Computed values

Hf₃Ti₂C₅ (space group #71) was studied in r²SCAN, where its volume equals 11.6 Å³/atom.